When PdFe5 (P2/m) is calculated with DFT-PBEsol, the electronic density of states near the Fermi level (within about 0.4 eV) is 0.911 states/eV per atom, the electron spin polarization in an energy window around E_F is -33.35 %, the polycrystalline shear modulus in the Voigt-Reuss-Hill approximation is 77.12 GPa, the VRH Young's modulus is 205.0 GPa, the maximum site-projected spin moment is 2.854 μB and the Poisson's ratio (Voigt–Reuss–Hill average) is 0.329.
When Co substituting for Fe (site 2 of 2) in 6H-BaFeO3 (P63/mmc) (1 in 6) is calculated with DFT-PBEsol, the electronic density of states near the Fermi level (within about 0.4 eV) is 0.298 states/eV per atom, the electron spin polarization in an energy window around E_F is -35.57 %, the cell spin magnetic moment is 18.9 μB and the maximum site-projected spin moment is 3.449 μB.
We ran DFT (LDA) on SnW2TaS8 (Imm2) and found that its electronic density of states near the Fermi level (within about 0.4 eV) is 0.242 states/eV per atom.
When PtMgLiSb (F-43m) is calculated with rVV10, the electronic density of states near the Fermi level (within about 0.4 eV) is 0.169 states/eV per atom.
When CrN (I4/mmm) is calculated with DFT (r2SCAN), the electronic density of states near the Fermi level (within about 0.4 eV) is 0.115 states/eV per atom and the maximum site-projected spin moment is 2.435 μB. Experiment gives CrN (phase not stated) an ordered moment of 2.36 μB (for Cr, 4.2 K, low-temperature distorted phase, neutron diffraction).
We ran hybrid DFT (HSE06) on PtNiGe (P4/nmm) and found that its electronic density of states near the Fermi level (within about 0.4 eV) is 0.124 states/eV per atom.
We ran BEEF-vdW on ordered CoAl0.75Ga1.25 (P-43m) and found that its electronic density of states near the Fermi level (within about 0.4 eV) is 0.642 states/eV per atom and its enthalpy of mixing ΔH_mix from the Fm-3m end members CoAl2 and CoGa2 is -1.709 meV/atom.
When Zn_In (site 1 of 2) in In3Pt12Ta (P4/mmm) (substituted fraction x = 1/6) is calculated with BEEF-vdW, the electronic density of states near the Fermi level (within about 0.4 eV) is 0.549 states/eV per atom.
We ran OFR2 on V7ZrC4S4 (P-3m1) (middle pair) and found that its electronic density of states near the Fermi level (within about 0.4 eV) is 0.678 states/eV per atom.
When a neutral Ru vacancy in ScRuFe2C (P4/mmm) (30-atom cell) is calculated with N12, the electronic density of states near the Fermi level (within about 0.4 eV) is 0.996 states/eV per atom, the electron spin polarization in an energy window around E_F is -43.81 %, the cell spin magnetic moment is 14.67 μB and the maximum site-projected spin moment is 1.555 μB.
When neutral Vac_Nb in VNbTi (P4/nmm) (24-atom supercell) is calculated with DFT (r2SCAN), the electronic density of states near the Fermi level (within about 0.4 eV) is 1.383 states/eV per atom.
We ran TM on Ta substituting for Hf (site 2 of 3) in Hf3TiIn (Cmcm) (8.33% Ta) and found that its electronic density of states near the Fermi level (within about 0.4 eV) is 0.981 states/eV per atom.
We ran DFT-PBEsol on neutral As_Ge in Y6Ge2As3Se (P-1) (36-atom supercell) and found that its electronic density of states near the Fermi level (within about 0.4 eV) is 0.322 states/eV per atom.
We ran DFT (r2SCAN) on Si27PC4 (P1) (closely spaced dopants) and found that its electronic density of states near the Fermi level (within about 0.4 eV) is 0.132 states/eV per atom and its defect pairing energy (negative when pairing is favourable) is 0.746 eV.
We ran r2SCAN+SOC on neutral V_Ge (9-fold site) in Rh6BaGe4 (P-6m2) (33-atom supercell) and found that its electronic density of states near the Fermi level (within about 0.4 eV) is 0.609 states/eV per atom.
We ran r2SCAN+SOC on neutral Al_La in Al3InPd4La2 (C222) (30-atom supercell) and found that its electronic density of states near the Fermi level (within about 0.4 eV) is 0.567 states/eV per atom.
We ran MS0 on Ti4NbAl11 (P4mm) and found that its electronic density of states near the Fermi level (within about 0.4 eV) is 0.394 states/eV per atom.
We ran DFT (r2SCAN) on neutral O_i in AgF3 (Im-3) (32-atom supercell) and found that its electronic density of states near the Fermi level (within about 0.4 eV) is 0.268 states/eV per atom.
When Ga_Si (next to 6 Hf and 2 Si) in ZrSi2-type HfSi2 (2.78% Ga doping) is calculated with hybrid DFT (HSE06), the electronic density of states near the Fermi level (within about 0.4 eV) is 0.183 states/eV per atom.
When Ga_Al in Al2Pd4TiHf (P-6m2) (substituted fraction x = 1/8) is calculated with HSE12s, the electronic density of states near the Fermi level (within about 0.4 eV) is 0.466 states/eV per atom.
When Zn5Au2Y (C2/m) is calculated with N12, the electronic density of states near the Fermi level (within about 0.4 eV) is 0.353 states/eV per atom.
When neutral V_Cl in MnTlCs2Cl6 (Fm-3m) (40-atom supercell) is calculated with DFT (LDA), the electronic density of states near the Fermi level (within about 0.4 eV) is 0.153 states/eV per atom, the electron spin polarization in an energy window around E_F is 98.77 %, the cell spin magnetic moment is 17 μB and the maximum site-projected spin moment is 4.400 μB.
We ran hybrid DFT (HSE06) on Fe substituting for Ir in IrAg2Zn5 (C2/m) (1 in 4) and found that its electronic density of states near the Fermi level (within about 0.4 eV) is 0.240 states/eV per atom, its electron spin polarization in an energy window around E_F is 5.58 % and its maximum site-projected spin moment is 3.049 μB.
We ran r2SCAN+SOC on MgPd9Zn2 (P4/mmm) and found that its electronic density of states near the Fermi level (within about 0.4 eV) is 0.812 states/eV per atom.